Computed values

formula & space group & case & method & result \\
\hline
hexagonal ordered InGa$_{0.5}$Al$_{0.5}$O$_3$ & P$\bar{6}$m2, hexagonal & - & vdW-DF-C09 & formation enthalpy -2.27 eV per atom \\
hexagonal ordered Ca$_{0.5}$Ba$_{0.5}$H$_2$ & P$\bar{6}$m2, hexagonal & - & PET-MAD-S 1.6 (machine-learned potential) & volume per atom 14.4 Å^3/atom \\
tetragonal Li$_4$AsH & I4$_1$/a, tetragonal & -2.25% strain along the [001] axis, no transverse cell relaxation & revPBE & calculated minimum direct band gap 1.426 eV \\
MgHgZn2S4 & P3m1 & -2.4% biaxial strain in the (0001) plane & HSE06@PBE & calculated minimum direct band gap 1.812 eV \\